First-principles data

Task: estimate the r2SCAN+rVV10 result for Sc2Re2C3 (space group C2/m).
Answer: highest plasma frequency 4.00 eV and ratio of the highest to the middle plasma frequency 1.2

Task: estimate the r2SCAN meta-GGA result for CaPdIn (space group P-62m).
Answer: share of sunlight that a flat surface absorbs 33 %, plasmonic quality −ε1/ε2 at 555 nm 1.07, reflectance at 555 nm 73 %, transmittance of daylight through a film 10 nm thick 43 % and contrast of the reflectance between polarisations at 555 nm 16 points

Task: estimate the r2SCAN+rVV10 result for K$_2$TeI$_2$Cl$_4$ (space group Pnnm).
Answer: density 2.97 g/cm³, energy above competing phases 95 meV/atom and cohesive energy 2.60 eV/atom

Task: estimate the r2SCAN meta-GGA result for the cadmium tin bromide Cd$_2$SnBr$_6$ (space group P-31m).
Answer: density 4.86 g/cm³, energy above competing phases 36 meV/atom and cohesive energy 2.44 eV/atom